{"compound": "Pt3TeSSe4", "space_group": "P3", "system": "neutral platinum-on-selenium antisite defect (site 2 of 2), simulation box of 27 atoms", "method": "hybrid DFT (HSE06)", "DOS near EF (about ±0.4 eV) [states/eV per atom]": 0.151}
{"compound": "β1-Ni3Si", "system": "gold substitutional on silicon, 1 out of 8", "method": "MS0", "DOS near EF (about ±0.4 eV) [states/eV per atom]": 0.759}
{"compound": "V2MoB6", "space_group": "P6/mmm", "system": "manganese substitutional on vanadium, 1 out of 6", "method": "DFT (r2SCAN)", "DOS near EF (about ±0.4 eV) [states/eV per atom]": 0.378, "degree of spin polarisation around EF [%]": 4.29, "net spin magnetization integrated over the cell [μB]": 3.762, "maximum atom-resolved spin moment [μB]": 3.305}
{"compound": "Y5Sc3C2N2S4", "space_group": "Cm", "method": "hybrid DFT (HSE06)", "DOS near EF (about ±0.4 eV) [states/eV per atom]": 0.212, "mixing energy relative to Y4CNS2 and Sc4CNS2 in the P2/m structure [meV atom⁻¹]": 32.84}
{"compound": "BaSrMg2In6", "space_group": "C222", "method": "BLYP", "DOS near EF (about ±0.4 eV) [states/eV per atom]": 0.373}
{"compound": "La2AsSe", "space_group": "I41/amd", "system": "neutral missing selenium atom, simulation box of 32 atoms", "method": "HISS", "DOS near EF (about ±0.4 eV) [states/eV per atom]": 0.339}
{"compound": "Hf4MnFe3", "space_group": "P4/mmm", "system": "neutral Hf vacancy (next to 4 Fe and 4 Mn), 32-atom cell", "method": "DFT (r2SCAN)", "remark": "doubtful", "DOS near EF (about ±0.4 eV) [states/eV per atom]": 0.497, "degree of spin polarisation around EF [%]": -40.83, "net spin magnetization integrated over the cell [μB]": 7.461, "maximum atom-resolved spin moment [μB]": 2.811}
{"compound": "Sr2Pd4GeAs3", "space_group": "P-4m2", "system": "neutral missing arsenic atom (4-fold site), simulation box of 30 atoms", "method": "r2SCAN+SOC", "DOS near EF (about ±0.4 eV) [states/eV per atom]": 0.512}
{"compound": "Hf3Co2Si3", "space_group": "Cmcm", "method": "rVV10", "DOS near EF (about ±0.4 eV) [states/eV per atom]": 0.719}
{"compound": "Ti3Ge", "space_group": "Pm-3n", "system": "Zn substituting for Ge, 1 in 8", "method": "DFT (PBEsol)", "DOS near EF (about ±0.4 eV) [states/eV per atom]": 1.359}
{"compound": "Zr2S3", "space_group": "P-31c", "method": "DFT (LDA)", "DOS near EF (about ±0.4 eV) [states/eV per atom]": 0.467}
{"compound": "MgLaAu4Zn2", "space_group": "R-3m", "system": "neutral missing lanthanum atom, simulation box of 32 atoms", "method": "r2SCAN+SOC", "DOS near EF (about ±0.4 eV) [states/eV per atom]": 0.384}
{"compound": "AgAl5", "space_group": "P4/mmm", "system": "Cd substituting for Al (site 1 of 3), 1 in 20", "method": "DFT (PBEsol)", "DOS near EF (about ±0.4 eV) [states/eV per atom]": 0.392}
{"compound": "Cu4Al3", "space_group": "R-3", "system": "neutral missing aluminum atom, simulation box of 28 atoms", "method": "TM", "DOS near EF (about ±0.4 eV) [states/eV per atom]": 0.210}
{"compound": "NbW4CN4", "space_group": "P3m1", "system": "P substituting for N (site 3 of 4), 25% P", "method": "DFT (LDA)", "DOS near EF (about ±0.4 eV) [states/eV per atom]": 0.468}
{"compound": "RhIn2", "space_group": "P4/mmm", "system": "cobalt substitutional on rhodium, 1 out of 8", "method": "r2SCAN+rVV10", "DOS near EF (about ±0.4 eV) [states/eV per atom]": 0.479}
{"compound": "Ti6Ir7Al16", "space_group": "Fm-3m", "system": "indium substitutional on iridium (site 2 of 2), 1 out of 7", "method": "OFR2", "DOS near EF (about ±0.4 eV) [states/eV per atom]": 0.345}
{"compound": "Sr2Rh4InAs3", "space_group": "P-4m2", "method": "vdW-DF", "DOS near EF (about ±0.4 eV) [states/eV per atom]": 0.603}
{"compound": "La5Pd2Au", "space_group": "I4/mcm", "system": "neutral palladium-on-gold antisite defect, simulation box of 32 atoms", "method": "hybrid DFT (HSE06)", "DOS near EF (about ±0.4 eV) [states/eV per atom]": 0.881}
{"compound": "Ag6GaAl", "space_group": "P4/mmm", "method": "DFT (r2SCAN)", "DOS near EF (about ±0.4 eV) [states/eV per atom]": 0.280}
{"compound": "LaNi6Si4", "space_group": "P-6m2", "system": "neutral hydrogen interstitial defect, simulation box of 33 atoms", "method": "r2SCAN+rVV10", "DOS near EF (about ±0.4 eV) [states/eV per atom]": 0.526}
{"compound": "Co2AlSi2", "space_group": "P-3m1", "system": "antimony substitutional on cobalt, 1 out of 12", "method": "r2SCAN+rVV10", "DOS near EF (about ±0.4 eV) [states/eV per atom]": 0.251}
{"compound": "GeSi6C", "space_group": "Amm2", "system": "Sn substituting for Si (next to 1 C), 1 in 24", "method": "DFT (PBEsol)", "DOS near EF (about ±0.4 eV) [states/eV per atom]": 0.151}
{"compound": "Sr2Au3ZnGa4", "space_group": "P-4m2", "system": "neutral gold-on-zinc antisite defect, simulation box of 40 atoms", "method": "DFT (r2SCAN)", "DOS near EF (about ±0.4 eV) [states/eV per atom]": 0.426}
{"compound": "beta-MoGe2", "method": "HSE03", "DOS near EF (about ±0.4 eV) [states/eV per atom]": 0.132}
{"compound": "Pd7SnP2Te2", "space_group": "I4/mmm", "system": "sulfur substitutional on phosphorus, S doping level: 25%", "method": "DFT (r2SCAN)", "DOS near EF (about ±0.4 eV) [states/eV per atom]": 0.412}
{"compound": "YbCu2", "space_group": "P63/mmc", "method": "AM05", "remark": "doubtful: the average over energy may be far from the value at the Fermi level itself, and can even change the other way", "DOS near EF (about ±0.4 eV) [states/eV per atom]": 0.487}
{"compound": "Nb3Se4", "space_group": "P63/m", "method": "DFT (PBEsol)", "DOS near EF (about ±0.4 eV) [states/eV per atom]": 0.411}
{"compound": "Rh2NiAl", "space_group": "P4/mmm", "method": "DFT (PBEsol)", "DOS near EF (about ±0.4 eV) [states/eV per atom]": 0.997}
{"compound": "LaPt2Al3", "space_group": "P6/mmm", "system": "neutral Pt vacancy, 36-atom cell", "method": "r2SCAN+SOC", "DOS near EF (about ±0.4 eV) [states/eV per atom]": 0.489}
{"compound": "C15 TaV2", "space_group": "Fd-3m", "system": "Mn substituting for Ta, 1 in 8", "method": "r2SCAN+rVV10", "DOS near EF (about ±0.4 eV) [states/eV per atom]": 1.147, "degree of spin polarisation around EF [%]": -7.94, "net spin magnetization integrated over the cell [μB]": 0.885, "maximum atom-resolved spin moment [μB]": 3.319}
{"compound": "Ca2N", "space_group": "R-3m", "system": "C substituting for N, 1 in 16", "method": "DFT (PBEsol)", "DOS near EF (about ±0.4 eV) [states/eV per atom]": 0.336}